compound & symmetry & system & functional & shortest O-Ru distance [Å] \\
\hline
Ru & P63/mmc & substitutional-interstitial Ta-O pair (Ta on the Ru site), separated by 2.76 Å, 3 host atoms adjacent to both, 4 Ru around O, 96-site supercell & r2SCAN & 1.89 \\